DFT results

According to HISS, Sc20TaGe11 [#38] has a DOS within ~0.4 eV of E_F of 0.433 states/eV per atom. At the HSE03 level, InSc2AlO6 [#8] shows a calculated band gap of 4.9 eV. At the MS1 level, the Ta_{W} defect in Sc2W2C3 [#2] (1 out of 10) shows a DOS within ~0.4 eV of E_F of 0.319 states/eV per atom. At the OFR2 level, a neutral P vacancy (site 1 of 3) in In2PSb [Pm] (24-atom cell) shows a calculated ε(lowest unoccupied) − ε(highest occupied) of 0.000 eV. At the r2SCAN level, PtNiCu2 [#99] (remark: doubtful) shows a magnetization M of 0.2 μB/atom. At the PBEsol level, Pt2PdNi3 [C2] shows a DOS within ~0.4 eV of E_F of 1.469 states/eV per atom, a spin polarization near E_F of -46.40 % and a largest local spin magnetic moment μ_spin of 0.822 μB. According to r2SCAN, ZnCdSi2As4 [#5] has a conduction-band effective mass of 0.10 m_e. At the PBEsol level, the Zn_{Ag}× defect (site 1 of 5) in Ag12Zn3Ga [#123] (32-atom simulation cell, with respect to the elemental phases) (remark: doubtful) shows an E_form of 0.0 eV. According to HSE06, SrPt3Ga2 [P6/mmm] has a C44 of 62.53 GPa, a Poisson's ratio ν_H in the Hill approximation of 0.284, an isotropic aggregate V_P of 4.350 km/s, a S-wave velocity of the polycrystalline material of 2.387 km/s and an elastic Debye temperature θ_D of 300.1 K. According to HSE06, the V_{Ta}× defect in Ti5Ta2Pd [#42] (periodic cell with 32 atoms) has a DOS within ~0.4 eV of E_F of 0.903 states/eV per atom. At the LDA level, Ti2SbS [R3m] shows a DOS within ~0.4 eV of E_F of 0.694 states/eV per atom. According to r2SCAN, a (110) film of Mg3La4Sc (about 11 Å thick) has a DOS within ~0.2 eV of E_F of 1.155 states/eV per atom. According to r2SCAN, Mo substituting for Nb in NbCuIn2 [P4/mmm] (1 in 8) has an a-axis lattice constant of 4.230 Å, a c-axis lattice parameter of 4.000 Å, an average of the 12 shortest interatomic distances from the doping site of 2.929 Å and a ΔV_atom/V_atom of -0.500 %. At the PET-MAD-S 1.6 (machine-learned potential) level, Ti3CuAg2S8 [R-3m] shows an atomic volume of 19 Å³/atom. At the LDA level, the Ni_{Au} defect (next to 7 In and 1 Sb) in Au3In4Sb2 [#156] (1 out of 12) (remark: doubtful: it includes the strain energy of another functional's geometry) shows a substitution energy E_sub of 0.1 eV. According to HSE06, the (10-10) surface of Mg3Pd2Ag3 [#189] (film 18.8 angstroms in thickness) (remark: doubtful: it includes the strain energy of another functional's geometry) has a surface energy per unit area of 1.2 J m⁻². At the r2SCAN level, the Nb_{Ta} defect in Ta2RhAl3 [#194] (1 out of 12) shows an a-axis lattice constant of 5.150 Å, a c-axis lattice parameter of 7.953 Å, an average of the 16 shortest interatomic distances from the doping site of 2.999 Å and a ΔV_atom/V_atom of 0.112 %. According to PBEsol, a (001) film of Ge3Te4 (about 12 Å thick, with S for the outermost Te) has a WF of 5.2 eV. According to r2SCAN, the Pb_{Au} defect in tetra-auricupride (AuCu) (1 out of 16) (remark: doubtful: two programs disagree under PBEsol) has a substitution energy E_sub of 1.0 eV. According to HSE06, the Ag_{Pd}× defect in LaPdAg2In4 [#166] (32-atom simulation cell, with respect to the elemental phases) (remark: doubtful: it includes the strain energy of another functional's geometry) has an E_form of 1.3 eV. At the HSE06 level, Ba3Sr2Pd [#71] (remark: doubtful: it includes the strain energy of another functional's geometry) shows a heat of formation of -0.3 eV per atom. At the PBEsol+D3 level, the V_{Sb}× defect (site 2 of 3) in InAl3PSb3 [#25] (periodic cell with 32 atoms) shows a total magnetic moment per cell of 0.926 μB and a largest local spin magnetic moment μ_spin of 0.193 μB. At the PBEsol level, the (010) surface of Ca2PtAu [#38] (film 5.8 angstroms in thickness) shows a surface energy per unit area of 1.0 J m⁻². At the PBEsol level, the (001) surface of Rb2CuCl2Br2 [#64] (film 7.1 angstroms in thickness) shows a valence band maximum below the vacuum level of 5.9 eV. At the optB88-vdW level, the (110) surface of TiRuRhAl [#216] (film 8.5 angstroms in thickness) (remark: doubtful: it includes the strain energy of another functional's geometry) shows a surface energy per unit area of 2.5 J m⁻². According to HSE06, the Sb_{Te} defect (site 1 of 2) in Cu2ZnSiSTe3 [#8] (1 out of 12) (remark: doubtful: it includes the strain energy of another functional's geometry) has a substitution energy E_sub of 1.3 eV. According to PET-MAD-S 1.6 (machine-learned potential), Sr2GeNAs [P21/m] (remark: without LO-TO splitting) has a maximum zone-center phonon frequency (no LO-TO splitting) of 648 cm⁻¹. According to LDA, the (001) surface of CaMgGe [#62] (film 16.6 angstroms in thickness) has a valence band maximum below the vacuum level of 2.5 eV. At the r2SCAN level, the (11-20) surface of Zr4C2TeSe [#187] (film 5.2 angstroms in thickness) shows a WF of 3.7 eV. According to r2SCAN, the (110) surface of TiTa2NbC4 [#123] (film 6.6 angstroms in thickness) has a mean nearest-neighbour (NN) spacing of 2.136 Å, a separation of the film's two opposite outermost atomic planes of 4.631 Å and a minimum interatomic distance of 2.075 Å. According to HSE06, the As_{Se} defect in Pb3S2Se [#15] (1 out of 6) (remark: doubtful) has a substitution energy E_sub of 1.9 eV. At the vdW-DF2 level, the (010) surface of CaNiAl [#57] (film 3.7 angstroms in thickness) (remark: doubtful) shows a WF of 2.9 eV.